## *HCHO → *HCO + *H over Rh(111)
r2SCAN+rVV10//rev-vdW-DF2 results
remark: not checked against measurements; the slab's lower magnetic state isn't used
reaction energy E<sub>rxn</sub>, non-interacting separate adsorbates: -0.57 eV

## asymmetric 52.2° grain boundary (5 -11 3)/(-5 -9 7) (Σ31) in CsCl-type NiAl
RPBE results
remark: not checked against measurements; may depend on the cell's size
interfacial energy of the grain boundary: 1.05 J/m2

## interstitial Ga atom in amorphous hydrogenated silicon nitride, a-SiN:H, containing 20 at.% H, charge state +2, averaged over the lowest-energy site in each cell
r2SCAN meta-GGA results
remark: the glass is a bond-switching model; charge or spin leaves the guest in some cells; the guest binds to a flaw of the glass in some cells
Bader effective charge of Ga, positive for electron loss: 1.12 e
total spin magnetic moment: 1 Bohr magnetons

## reaction Ti(CH3)2Cp2* + H* → Ti(CH3)2(Cp)* + CpH* on Si-terminated C54-TiSi2(111)
r2SCAN+rVV10//rev-vdW-DF2 results
remark: the same calculation in rev-vdW-DF2 missed its lab check; only an estimate, as no saddle converged
barrier height from the separately adsorbed reactants: 2.16 eV

## clean TiN(100) surface, Mo(C6H6)2 adsorbed on a full inhibitor layer of aniline (bound by aniline → C6H6N* + ½ H2; 4.5 per nm²), less one molecule per cell,, lateral cell area: 1.78 nm²
r2SCAN+rVV10 results
shortest distance from the molecule's C to the surface's Ti: 2.79 Å
precursor Mo height relative to the top of the undisturbed layer (highest heavy atom): -1.2 Å
Q<sub>Bader</sub>(adsorbate): 0.09 e

## silicon (Si), interstitial Pd atom (Pd<sub>i</sub>), optimal growth conditions for doping, Pd at -1.02 eV on a chemical-potential scale where the pure element is 0
r2SCAN with HSE06 band edges results
remark: a lower state may be missing; not checked against measurements
formation energy at the VBM for charge state +2: 2.12 eV
formation energy at the VBM for charge state 0: 1.78 eV
E<sub>form</sub> (E<sub>F</sub> at midgap): 1.78 eV

## a-Al<sub>2</sub>O<sub>3</sub> with a surface OH coverage of 7.2 per nm², reaction [C2H3O2]* + Mo(C6H6)2 → [C2H3O2]Mo(C6H6)* + C6H6 at a full inhibitor layer of acetic acid (bound by AcOH + OH* → C2H3O2* + H2O; 5.4 per nm²), less one molecule per cell,, cell footprint 1.11 nm², gas pressure set to 10 Pa
transition-state theory on HSE06-D3(BJ)//r2SCAN+rVV10 results
remark: not checked against measurements; a lower path may exist; a structure isn't fully relaxed; from a constrained structure, not a true saddle; one patch of a glass that a learned potential made; the constraint may raise the top; the reference layer relaxed to a lower form; the slab has a lower form; the true top may be higher; with estimated vibrations
log10 γ (γ = reaction probability per collision) at 250 °C: -23.4

## wurtzite GaN with Mg on 12.5% of the cation sites and Ti on 12.5% of the cation sites, stress-free, one quasi-random Ga36Mg6Ti6N48 cell, uniform polarization reversal through the layered hexagonal structure
GGA-PBEsol results
remark: not checked against measurements
energy barrier for polarization reversal: 274.2 meV per formula unit
energy difference between the reversed and initial states at fixed dopant positions: -0.6 meV per formula unit
spontaneous polarization P<sub>s</sub> (half the switched charge along c): 128.7 μC/cm²

## Y3PbC (Pm-3m), r2SCAN structure
HSE06 + Boltzmann transport with a constant relaxation time results
remark: the same calculation in r2SCAN missed its lab check on Hall coefficients for a constant mean free path
low-field Hall coefficient R<sub>0</sub> at T = 295 K: -9.64 ×10⁻¹⁰ m³/C

## cubic carbon (C) (Fd-3m), substitutional Sc atom (ScC), q = -1
HSE06 hybrid DFT results
remark: from a small supercell, whose images affect the defect strongly
Sc self-force constant (same in all directions): 32.7 eV/Å²

## initially bare Ge(100), with buckled dimers (p(2×2)), after adsorbing 3.1 HBr per nm², reaction HBr(g) → HBr(surface, split or whole), 1.28 nm² cell
RPBE//r2SCAN+rVV10 results
remark: r2SCAN+rVV10 missed its lab check on metals
mean energy of reaction for building up this coverage from zero: -1.45 eV
ΔE<sub>r</sub> averaged over the coverage interval starting at 1.6 nm⁻² and ending at this coverage: -1.46 eV

## amorphous TiO2 with 4.1 OH per nm², reaction MoCl5 → MoCl4* + Cl* at a full inhibitor layer of aniline (bound by aniline + OH* → C6H6N* + H2O; 2.7 per nm²), less one molecule per cell,, 1.46 nm² cell, gas at 10 Pa
transition-state theory on r2SCAN+rVV10 results
remark: not checked against measurements; one patch of a glass that a learned potential made; the product can fall back, so it assumes a further step that takes 1 s; with estimated vibrations
common logarithm of the net per-site reaction rate in s⁻¹ at 250 °C, competition from other reactions ignored: -2.7
common logarithm of the net per-site reaction rate in s⁻¹ at 400 °C, competition from other reactions ignored: -3.6
common logarithm of the net per-site reaction rate in s⁻¹ at 550 °C, competition from other reactions ignored: -5.5

## amorphous InGaZnO4 (cooled at 270 K/ps), O atom (bonded to 2 In and 1 Zn; 2.65 Å from the defect) at an O vacancy (charge 0; the missing O was bonded to 1 In, 1 Ga and 2 Zn; nearest metals Ga at 1.7 Å, In at 1.8 Å, Zn at 2.5 Å, Zn at 2.6 Å and Ga at 3.4 Å)
HSE06 on r2SCAN geometries results
remark: such values missed their lab check; a learned potential made the glass; the sign means little, as η is near 1
¹⁷O NMR quadrupolar coupling parameter C_Q: 5.67 MHz

## Sn-doped antipolar orthorhombic Pbca ZrO<sub>2</sub> with 37.5% of the cation sites occupied by Sn, no applied stress, one SQS realization with cell contents Zr<sub>20</sub>Sn<sub>12</sub>O<sub>64</sub>
r2SCAN+rVV10 results
remark: not checked against measurements; the monoclinic phase is strongly distorted
energy above the monoclinic phase: 48.7 meV per formula unit

## bare Ru(0001), Si atom (in BrSi; bonded to Br, and to 3 Ru of the surface) of reacted SiBr4 (split into BrSi (on Ru) and 3 × Br (on Ru)), coverage 0.99 per nm²
PBEsol ΔSCF on r2SCAN+rVV10 geometries results
remark: its lab check passed, but had no case like this; other products may be lower
Si 2p3/2 XPS peak position on a Fermi-referenced binding-energy scale calibrated with one measured line: 99.43 eV

## wurtzite GaN(0001) sandwiched between short-circuited Ti-terminated TiB<sub>2</sub>(0001) electrodes, AlB<sub>2</sub>-structure TiB<sub>2</sub> strained onto a film of 8 cation planes, atomically abrupt contacts, single-domain state, plane numbering follows the polarization direction
r2SCAN+rVV10 results
remark: not checked against measurements; the electrode is strained by up to 5.2%
mean cation Bader charge q<sub>Bader</sub> in cation plane 1: 1.60 e
mean cation Bader charge q<sub>Bader</sub> in cation plane 2: 1.62 e
mean cation Bader charge q<sub>Bader</sub> in cation plane 3: 1.62 e
mean cation Bader charge q<sub>Bader</sub> in cation plane 4: 1.62 e
mean cation Bader charge q<sub>Bader</sub> in cation plane 5: 1.62 e
mean cation Bader charge q<sub>Bader</sub> in cation plane 6: 1.62 e

## cubic scandia (Ia-3), interstitial Cl atom (Cl<sub>i</sub>)
DD-RSH-CAM results
remark: a lower state may be missing; a charge may not be stable; this method missed its lab check on levels
zero-phonon line energy E<sub>ZPL</sub> for capture of an electron by the defect with charge 0: 4.57 eV
relaxation energy for electron capture in charge state 0: 1.82 eV
mean phonon energy of the q → q − 1 electron-capture transition with q = 0: 54 meV
lower-bound Huang-Rhys factor for capture of an electron by the defect with charge 0: 33.7
classical ΔE<sub>b</sub> for nonradiative electron capture at charge 0: 1.04 eV
emission maximum assuming radiative electron capture by a center of charge 0: 2.75 eV

## chlorine-modified β-Si<sub>3</sub>N<sub>4</sub>(10-10), obtained from the clean surface by replacing 1.5 N/nm² with 3 Cl apiece, reaction N(surface) + 3/2 Cl2(g) → 3 Cl(surface) + 1/2 N2(g), lateral cell area of 1.32 nm²
rev-vdW-DF2//r2SCAN+rVV10 results
remark: not checked against measurements; a rebuilt layer, which a real surface needn't reach
mean energy of reaction for building up this coverage from zero: -7.12 eV

## decomposition of adsorbed MoO to Mo and O adatoms on the Si-terminated (10-11) face of hexagonal-phase MoSi<sub>2</sub>
optB88-vdW//rev-vdW-DF2 results
remark: this method puts whole depositions too far uphill
reaction energy E<sub>rxn</sub>, non-interacting separate adsorbates: 0.48 eV

## SiO2 on Si0.5Ge0.5(001) strained to Si, O atom (bonded to 2 Si at 1.57 to 1.75 Å with an angle of 136°; 2.3 Å from the defect's centre; 3.1 Å into the amorphous SiO2 from the interface) at interstitial H (charge -1; 4.5 Å into the amorphous SiO2 from the interface) in a stack
HSE06 ΔSCF results
remark: atoms' shifts narrowly missed their lab check; one small model of the interface; the alloy is an ordered stand-in
defect-induced shift in the O 1s binding energy of the same atom: -2.70 eV

## reaction SiBrI⁺(g) → SiBr⁺(g) + I(g)
ωB97M-V//ωB97X-D3(BJ) results
remark: not checked against measurements
fragmentation energy at 0 K: 0.99 eV

## hexagonal La2O3 (P-3m1), vacancy of La, charge -2, spin 1/2, about Cs symmetry
r2SCAN on HSE06 geometries results
remark: this charge is never the stable one; the state is in doubt
spin population summed over all La atoms: -0.01 electrons
spin population summed over all O atoms: 1.01 electrons

## amorphous In-Ga-Zn-O (In:Ga:Zn = 1:3:2), O atom (bonded to 2 Ga and 1 Zn at 1.84 to 1.97 Å) (the lower in coupling of 2 such), quenched, defect-free, sample ID 3
LAK on r2SCAN geometries results
remark: such values missed their lab check; a learned potential made the glass
¹⁷O NMR quadrupolar coupling parameter C_Q: 4.13 MHz

## α-tin monoxide, substitutional Cl impurity at the O site (ClO), atoms exchanged with reservoirs of the pure elements
rev-vdW-DF2 with HSE06 band edges results
remark: an unsure finite-size correction; not converged with the cell's size; not checked against measurements
E<sub>form</sub> (E<sub>F</sub> at midgap): 3.36 eV
lowest-formation-energy charge state at midgap: 1 e

## hydrogen interstitial (H_i) in amorphous In-Zn oxide with In:Zn = 1:5, q = +1, H attached to an O that binds Zn at 1.97 Å, 2.03 Å and 2.10 Å, with the second-nearest O 2.08 Å from H
r2SCAN meta-GGA results
remark: a learned potential made the glass; this method's wavenumbers just missed their lab check
ω(O-H), harmonic stretch: 3620 cm^-1
d(O–H): 0.969 Å
QTAIM charge of H: 0.57 e

## antimonselite (antimony triselenide), substitutional C impurity at the Sb site (CSb), 4c Wyckoff site, 5 Se neighbors, mean distance 2.84 Å
DD-RSH-CAM results
nearest-neighbour C–Se distance, charge state +1: 1.84 Å
off-centre displacement of the C atom at charge +1: 1.35 Å
nearest-neighbour C–Se distance, charge state 0: 1.88 Å
off-centre displacement of the C atom at charge 0: 1.20 Å
nearest-neighbour C–Se distance, charge state -1: 1.90 Å
off-centre displacement of the C atom at charge -1: 0.89 Å

## a-GaZnO (Ga:Zn = 1:2), O atom (bonded to 2 Ga and 1 Zn; to 1 Ga and 2 Zn without the defect; 2.28 Å from the defect) at an O vacancy (charge +2; the missing O was bonded to 2 Ga and 2 Zn; nearest metals Ga at 2.1 Å, Zn at 2.4 Å, Zn at 2.8 Å, Ga at 3.0 Å and Zn at 3.4 Å)
LAK on r2SCAN geometries results
remark: such values missed their lab check; a learned potential made the glass; includes a lasting rearrangement of the glass; the sign means little, as η is near 1
¹⁷O NMR quadrupolar coupling parameter C_Q: -4.92 MHz

## zinc-blende GaAs (F-43m), interstitial F
DD-RSH-CAM results
nearest-neighbour F–Ga distance, charge state +1: 1.88 Å

## CH<sub>2</sub>-bridged OSG (SiCOH) with CH<sub>2</sub> at 25% of the bridging sites (modeled as Si<sub>32</sub>C<sub>16</sub>O<sub>48</sub>H<sub>32</sub>), one Ar atom
PBE0-D3(BJ) on r2SCAN+rVV10 geometries results
remark: not checked against measurements; the glass is a bond-switching model
incorporation energy at the lowest-energy site (relative to the isolated gas species, negative if bound, median of 5 supercells): -0.23 eV

## the aqueous conversion of [Hf(C3H2O4)(OH)3(H2O)]⁻ (distorted octahedral, singlet, ligand bound by 2 carboxyl O) to [Hf(C3H2O4)(OH)3]⁻ (trigonal bipyramidal, singlet, ligand bound by 2 carboxyl O), balanced by liquid water; ligand, in any protonation state: malonate
ωB97M-V/SMD//B3LYP-D4 with no outer waters results
remark: not checked against measurements
ΔG°(25 °C): 19.7 kJ mol⁻¹

## a-SiO<sub>2</sub> with a surface OH coverage of 4.1 per nm², tetrakis(ethylmethylamido)hafnium adsorbed on a full inhibitor layer of trimethoxy(propyl)silane (bound by Si(nPr)(OMe)3 + H* → SiC5H13O2* + CH4O; 2.8 per nm²), less one molecule per cell,, lateral cell area: 1.45 nm²
r2SCAN+rVV10 results
remark: not checked against measurements; crowded by its periodic images; one patch of a glass that a learned potential made; the slab has a lower form
molecular E<sub>ads</sub>, negative for exothermic adsorption: -1.20 eV

## a-InGaO (In:Ga = 1:1), O atom (bonded to 1 In and 2 Ga; 3.89 Å from the defect) at interstitial H (charge -1; as a hydroxyl; nearest metals In at 2.6 Å, In at 2.7 Å, Ga at 2.8 Å, In at 2.8 Å and In at 3.0 Å)
LAK on r2SCAN geometries results
remark: such values missed their lab check; a learned potential made the glass; the structure isn't a minimum in HSE06; metals trap two of the electrons, and in HSE06 such forms are almost never as stable as charge +1; includes a lasting rearrangement of the glass
¹⁷O NMR quadrupolar coupling parameter C_Q: 4.59 MHz